Calculated properties

AlB4P3Sb2 (space group R3m) by r²SCAN+rVV10 => calculated density 4.240 g/cm3, mean nearest-neighbour distance 2.062 angstrom, average distance d_avg from Al to the 3 nearest atoms 2.263 angstrom
Ta₂V₂Cr₇WMo₄ (space group I4̄2m) by r²SCAN => calculated density 10.49 g/cm3, mean nearest-neighbour distance 2.596 angstrom, lattice parameter a 6.041 angstrom, c 12.11 angstrom, average distance d_avg from W to the 8 nearest atoms 2.625 angstrom, average distance d_avg from Cr to the 8 nearest atoms 2.617 angstrom
HfZr₇Fe₂Ni₂As₄ (space group Cm) by r²SCAN => calculated density 7.927 g/cm3, mean nearest-neighbour distance 2.537 angstrom, lattice parameter a 10.68 angstrom, lattice constant b 7.404 angstrom, c 7.662 angstrom, lattice angle β of the conventional cell 111.5 degrees
Zr₂HF (space group P4̄m2) by r²SCAN => calculated density 5.795 g/cm3, mean nearest-neighbour distance 2.070 angstrom, average distance d_avg from H to the 4 nearest atoms 2.014 angstrom, average distance d_avg from F to the 4 nearest atoms 2.238 angstrom
Cd₅SSe₄ (space group C2/m) by r²SCAN => calculated density 6.712 g/cm3, mean nearest-neighbour distance 2.783 angstrom, lattice parameter a 13.25 angstrom, lattice constant b 3.992 angstrom, c 9.785 angstrom, lattice angle β of the conventional cell 119.5 degrees
Ag₃AlGa₂S₆ (space group P31m) by HSE => calculated density 5.042 g/cm3, mean nearest-neighbour distance 2.421 angstrom, lattice parameter a 6.155 angstrom, c 6.850 angstrom, average distance d_avg from Al to the 6 nearest atoms 2.424 angstrom, average distance d_avg from Ga to the 6 nearest atoms 2.462 angstrom
Ti₂Mn₈AlGa (space group P4̄m2) by r²SCAN => calculated density 7.253 g/cm3, mean nearest-neighbour distance 2.465 angstrom, average distance d_avg from Al to the 16 nearest atoms 2.772 angstrom, average distance d_avg from Ga to the 16 nearest atoms 2.771 angstrom
NbV3Se8 (space group Imm2) by rVV10 => calculated density 5.609 g/cm3, mean nearest-neighbour distance 2.548 angstrom, lattice parameter a 3.419 angstrom, lattice constant b 25.68 angstrom, c 5.918 angstrom, average distance d_avg from Nb to the 6 nearest atoms 2.611 angstrom
Mg₃ZnIn₄As₄Se₄ (space group R3m) by HSE => calculated density 4.630 g/cm3, mean nearest-neighbour distance 2.574 angstrom, lattice parameter a 8.511 angstrom, c 20.81 angstrom, average distance d_avg from Zn to the 4 nearest atoms 2.537 angstrom, average distance d_avg from Mg to the 4 nearest atoms 2.604 angstrom
Ba2IrZn6 (space group P-3m1) by r²SCAN => calculated density 6.927 g/cm3, mean nearest-neighbour distance 2.711 angstrom, lattice parameter a 6.355 angstrom, c 5.889 angstrom, average distance d_avg from Ba to the 18 nearest atoms 3.620 angstrom
YIr₃AlB (space group P6₃/mmc) by r²SCAN => calculated density 12.76 g/cm3, mean nearest-neighbour distance 2.497 angstrom, lattice parameter a 5.496 angstrom, c 6.999 angstrom, average distance d_avg from B to the 6 nearest atoms 2.362 angstrom, average distance d_avg from Al to the 6 nearest atoms 2.362 angstrom
PdCu₃Au (space group Cm) by r²SCAN => calculated density 12.14 g/cm3, mean nearest-neighbour distance 2.598 angstrom, lattice parameter a 8.293 angstrom, lattice constant b 3.813 angstrom, c 5.863 angstrom, lattice angle β of the conventional cell 133.2 degrees
BiSb7 (space group R3m) by r²SCAN => calculated density 6.790 g/cm3, mean nearest-neighbour distance 2.933 angstrom, lattice parameter a 8.735 angstrom, c 11.79 angstrom, average distance d_avg from Bi to the 6 nearest atoms 3.215 angstrom, average distance d_avg from Sb to the 6 nearest atoms 3.216 angstrom
Ti2V2N (space group P4/mmm) by GGA-PBEsol => calculated density 5.464 g/cm3, mean nearest-neighbour distance 2.147 angstrom, average distance d_avg from Ti to the 2 nearest atoms 2.049 angstrom, average distance d_avg from V to the 2 nearest atoms 2.360 angstrom
TiRu4Ge3 (space group Pmmm) by r²SCAN => calculated density 10.09 g/cm3, mean nearest-neighbour distance 2.601 angstrom, lattice parameter a 3.050 angstrom, lattice constant b 4.237 angstrom, c 8.531 angstrom, average distance d_avg from Ge to the 8 nearest atoms 2.614 angstrom
Bi3SbSe4Cl4 (space group Cm) by rVV10 => calculated density 5.550 g/cm3, mean nearest-neighbour distance 2.852 angstrom, lattice parameter a 12.01 angstrom, lattice constant b 8.300 angstrom, c 9.361 angstrom, lattice angle β of the conventional cell 129.3 degrees